Simulation summary

## AuPd$_4$Zn$_5$ [P4/mmm]
DFT-r2SCAN results
density of states within about 0.2 eV of the Fermi energy: 0.255 states/eV per atom

## (010)-oriented NiPd$_2$Te$_2$ surface [Ibam], 16.9 Å film
DFT-PBEsol results
density of states within about 0.2 eV of the Fermi energy: 0.526 states/eV per atom

## FeRh$_4$Si$_2$ [R$\bar{3}$m]
DFT-r2SCAN results
density of states within about 0.2 eV of the Fermi energy: 0.297 states/eV per atom
DOS spin polarization near E$_F$: -1.36 %
largest on-site spin moment: 3.317 μ_B

## Fe2PtPd [P4/mmm], (110) surface, 9.5 Å film
DFT-HSE06 results
remark: doubtful: the run may have ended in a false, metastable or unconverged electronic or spin state
density of states within about 0.2 eV of the Fermi energy: 0.353 states/eV per atom
DOS spin polarization near E$_F$: -42.49 %
largest on-site spin moment: 3.565 μ_B

## Sc4RhAu2Ag [R-3m], (11-20) surface, 11.8 Å film
DFT (LDA) results
density of states within about 0.2 eV of the Fermi energy: 0.772 states/eV per atom

## (10$\bar{1}$0)-oriented AlNi$_3$Ta$_2$ surface [P6$_3$/mmc], 4.2 Å film
v2-sregTM results
remark: doubtful: the result may owe much to the strain of another method's geometry
density of states within about 0.2 eV of the Fermi energy: 1.144 states/eV per atom

## (110)-oriented Ag$_2$AlY surface [Fm$\bar{3}$m], 11.9 Å film
DFT (LDA) results
density of states within about 0.2 eV of the Fermi energy: 0.531 states/eV per atom

## (100)-oriented BaMnP surface [P4/nmm], 9.4 Å film
DFT-r2SCAN results
density of states within about 0.2 eV of the Fermi energy: 0.512 states/eV per atom
DOS spin polarization near E$_F$: -9.51 %
largest on-site spin moment: 2.847 μ_B

## (001)-oriented AsBiPd surface [P2$_1$3], 12.7 Å film
rVV10 results
density of states within about 0.2 eV of the Fermi energy: 0.413 states/eV per atom

## AuInSc, (11$\bar{2}$0)-oriented film, about 9 Å thick, with Al for the outermost In
DFT-r2SCAN results
density of states within about 0.2 eV of the Fermi energy: 0.997 states/eV per atom

## (11$\bar{2}$0)-oriented Au$_4$Mg$_3$Y$_2$ surface [P$\bar{3}$m1], 9.5 Å film
DFT-r2SCAN results
remark: doubtful
density of states within about 0.2 eV of the Fermi energy: 0.561 states/eV per atom

## TiMoC, (11-20) film, about 8 Å thick
DFT-r2SCAN results
density of states within about 0.2 eV of the Fermi energy: 0.739 states/eV per atom